{"formula": "H-transfer step from adsorbed NH₂N to the Ru(10-15) surface, NH₂N* → NHN* + H*", "xc": "harmonic transition-state theory on r2SCAN+rVV10//rev-vdW-DF2", "remark": "the same calculation in rev-vdW-DF2 missed its lab check on barriers", "log10 of the rate constant of the forward reaction in s⁻¹ at 200 °C": 7.5, "log10 of the rate constant of the forward reaction in s⁻¹ at 300 °C": 8.4, "log10 of the rate constant of the forward reaction in s⁻¹ at 400 °C": 9.1, "log10 of the backward rate constant in site⁻¹ s⁻¹ at 300 °C and unit coverages": -1.0}